Computed values

With PBEsol ΔSCF on r²SCAN+rVV10 geometries, we obtain for a C atom (bonded to H, N and C; one of 2 alike) of intact adsorbed pyridine on clean m-HfO2(001) (surface coverage 0.95 nm⁻²) (remark: not checked against measurements; the surface is metastable, as it has a lower form; a bond of the surface opens) a core-level C 1s binding-energy shift (relative to C bonded to H, N and C in gaseous pyridine) of 0.36 eV.

Calculations on a C atom (in a molecule with no bond to the surface; bonded to H, O and C) of intact adsorbed butanal on α-cristobalite SiO2(101) with 4.9 single silanols per nm² (coverage 0.61 per nm²) with HSE06 ΔSCF on r²SCAN+rVV10 geometries (remark: not checked against measurements; at best metastable, as a reacted form is lower; less sure, as electrons probably drifted into a level that the hole pulls down) yield a core-level C 1s binding-energy shift (relative to C bonded to H, O and C in gaseous butanal) of 0.39 eV.

With PBEsol ΔSCF on r²SCAN+rVV10 geometries, we obtain for a C atom (in C3H7Cl2Si; bonded to 2 H and 2 C) of the adsorbed product of the step Si-H* + Si(nPr)Cl3 → Si-Si(nPr)Cl2* + HCl on H-terminated Si(100)-(2×1) (one H per dimer atom) (surface coverage 0.85 nm⁻²) (remark: not checked against measurements; the product may have lower forms) a core-level C 1s binding-energy shift (relative to C bonded to 2 H and 2 C in gaseous Si(nPr)Cl3) of -1.56 eV.

Calculations on a C atom (bonded to 2 H and 2 C; one of 2 alike) of intact adsorbed 3-hexyne on H-covered Ru(0001) (θ = 1 ML, fcc sites) (surface coverage 0.99 nm⁻²) with r²SCAN ΔSCF on r²SCAN+rVV10 geometries (remark: not checked against measurements; at best metastable, as a reacted form is lower; a bond of the surface opens) yield a core-level C 1s binding-energy shift (relative to C bonded to 2 H and 2 C in gaseous hexyne, after adding the adsorbate-free surface's work function) of -1.78 eV, an initial-state part of the C 1s shift (relative to C bonded to 2 H and 2 C in gaseous hexyne, after adding the adsorbate-free surface's work function) of 0.58 eV and a final-state (screening) part of the C 1s shift (relative to C bonded to 2 H and 2 C in gaseous hexyne, after adding the adsorbate-free surface's work function) of -2.36 eV.

Calculations on a C atom (bonded to 3 H and C; C-C 1.50 Å) of intact adsorbed acetone on pristine W(110) (surface coverage 0.88 nm⁻²) with PBEsol ΔSCF on r²SCAN+rVV10 geometries (remark: not checked against measurements) yield a core-level C 1s binding-energy shift (relative to C bonded to 3 H and C in gaseous acetone, after adding the adsorbate-free surface's work function) of -1.63 eV.

With r²SCAN ΔSCF on r²SCAN+rVV10 geometries, we obtain for a C atom (bonded to O and 2 C, and to Ir of the surface; C-O 1.39 Å, C-C 1.49 to 1.53 Å, C-surface Ir 2.15 Å) of intact adsorbed hexafluoroacetylacetone (enol) on pristine Ir(111) (surface coverage 0.98 nm⁻²) (remark: not checked against measurements) a core-level C 1s binding-energy shift (relative to C bonded to O and 2 C in gaseous Hhfac, 1.23, 1.43 and 1.54 Å from its heavy neighbours, after adding the adsorbate-free surface's work function) of -3.55 eV, an initial-state part of the C 1s shift (relative to C bonded to O and 2 C in gaseous Hhfac, 1.23, 1.43 and 1.54 Å from its heavy neighbours, after adding the adsorbate-free surface's work function) of -0.42 eV and a final-state (screening) part of the C 1s shift (relative to C bonded to O and 2 C in gaseous Hhfac, 1.23, 1.43 and 1.54 Å from its heavy neighbours, after adding the adsorbate-free surface's work function) of -3.13 eV.

Calculations on a C atom (bonded to 2 O and C) of intact adsorbed EtCOOH on O(2×1)/Mo(110) with threefold-hollow adsorption at θ_O = 0.5 (surface coverage 0.89 nm⁻²) with RPBE ΔSCF on r²SCAN+rVV10 geometries (remark: not checked against measurements) yield a C 1s binding energy plus adsorbate-free surface work function, minus the 1s binding energy of C bonded to 2 O and C in gaseous propionic acid of -2.45 eV.

With r²SCAN ΔSCF on r²SCAN+rVV10 geometries, we obtain for a C atom (in C8H12Pt; bonded to 3 H and C) of reacted Pt(MeCp)Me3 (split into C8H12Pt (on Al and Ru), CH3 (on Al and Ru) and H (on Ru)) on RuAl(110) (clean surface) (surface coverage 1.00 nm⁻²) (remark: not checked against measurements; other products may be lower) a core-level C 1s binding-energy shift (relative to C bonded to 3 H and C in gaseous Pt(MeCp)Me3, after adding the adsorbate-free surface's work function) of -1.51 eV, an initial-state part of the C 1s shift (relative to C bonded to 3 H and C in gaseous Pt(MeCp)Me3, after adding the adsorbate-free surface's work function) of 1.11 eV and a final-state (screening) part of the C 1s shift (relative to C bonded to 3 H and C in gaseous Pt(MeCp)Me3, after adding the adsorbate-free surface's work function) of -2.62 eV.

With HSE06 ΔSCF on r²SCAN+rVV10 geometries, we obtain for a C atom (bonded to 3 H and N; one of 2 alike) of intact adsorbed 1,3-dimethylimidazol-2-ylidene on amorphous Al2O3 with 7.2 OH per nm² (coverage 0.90 per nm²) (remark: not checked against measurements; one small patch, and a learned potential made the glass; the surface is metastable, as it has a lower form) a core-level C 1s binding-energy shift (relative to C bonded to 3 H and N in gaseous IMe) of 0.02 eV.

Calculations on a C atom (bonded to O, and to Ni of the surface) of intact adsorbed CO on bare NiSi(010), in the setting Pnma, whose b is the shortest axis (coverage 0.89 per nm²) with RPBE ΔSCF on r²SCAN+rVV10 geometries (remark: not checked against measurements; the thin slab distorts; the surface is metastable, as it has a lower form) yield a ΔBE(C 1s) vs. C bonded to O in CO(g) (adsorbate-free surface work function Φ added) of -5.56 eV.